DFT results

chalcopyrite Ga0.5Al0.5P | r2SCAN (remark: signs depend on the cell's orientation) | piezoelectric strain coefficient (d14) -0.9 pC/N | piezoelectric strain coefficient (d36) -0.9 pC/N
Sn2P2Se6 [Pc] | r²SCAN+rVV10 and r²SCAN (remark: signs depend on the cell's orientation) | piezoelectric strain coefficient (d11) -6.0 pC/N | piezoelectric strain coefficient (d12) -12.5 pC/N | piezoelectric strain coefficient (d13) -7.5 pC/N | piezoelectric strain coefficient (d15) 34.1 pC/N | piezoelectric strain coefficient (d24) 18.5 pC/N | piezoelectric strain coefficient (d26) -12.8 pC/N